DFT results

## 1T-TaTe2 [P-3m1]
RPA@r2SCAN results
formation energy from the elements: -0.39 eV per atom

## SnSiO4 [Cmmm]
HSE06 hybrid DFT results
formation energy from the elements: -2.08 eV per atom

## Nb2ZrTi3GeSi2 [Amm2]
PET-MAD-S 1.6 (machine-learned potential) results
formation energy from the elements: -0.73 eV per atom

## DyInSe2 [R-3m]
MS0 results
formation energy from the elements: -1.33 eV per atom